band alignment in G0W0 (on r2SCAN's bands) run on Na2(BH4)Cl [I41/a], (100) surface finished: ionisation energy of the most stable surface (G₀W₀) = 9.20 eV, one-shot GW electron affinity at the most stable facet = -0.39 eV
band alignment in G0W0 (on r2SCAN's bands) run on Th3HfO8 [Pm-3m], (111) surface (remark: the crystal distorts in a learned potential) finished: ionisation energy of the most stable surface (G₀W₀) = 7.32 eV, one-shot GW electron affinity at the most stable facet = 2.44 eV
band alignment in G0W0 (on r2SCAN's bands) run on Ba1 N6 Si3 Sr2 [P21/c], (100)-oriented surface finished: ionisation energy of the most stable surface (G₀W₀) = 2.46 eV, E_vac − E_CBM (G_0W_0) = -2.17 eV
G0W0 from r2SCAN, with the vacuum from r2SCAN run on Rb3BaSrTaO6 [C2], (10-1) surface finished: ionisation energy of the most stable surface (G₀W₀) = 4.73 eV, E_vac − E_CBM (G_0W_0) = -0.34 eV
band alignment in G0W0 (on r2SCAN's bands) run on Ba2 F1 N3 O1 [C2/c], (100)-oriented surface (remark: about 1.1 eV less on a face of like energy) finished: ionisation energy of the most stable surface (G₀W₀) = 6.83 eV, E_vac − E_CBM (G_0W_0) = 0.66 eV
band alignment in G0W0 (on r2SCAN's bands) run on In1 K1 Na2 O8 P2 [P-3], (01-11)-oriented surface (remark: about 1.2 eV more on a face of like energy; a learned potential puts a cut that couldn't be used 0.07 J/m² lower) finished: ionisation energy of the most stable surface (G₀W₀) = 7.80 eV, one-shot GW electron affinity at the most stable facet = 0.54 eV
band alignment in G0W0 (on r2SCAN's bands) run on Be1 C1 O3 [P3121], (01-12)-oriented surface finished: ionisation energy of the most stable surface (G₀W₀) = 10.37 eV, one-shot GW electron affinity at the most stable facet = 0.30 eV
band alignment in G0W0 (on r2SCAN's bands) run on Ba2BeSiO2N2 [Cmc21], (010) surface finished: ionisation energy of the most stable surface (G₀W₀) = 2.43 eV, E_vac − E_CBM (G_0W_0) = -1.99 eV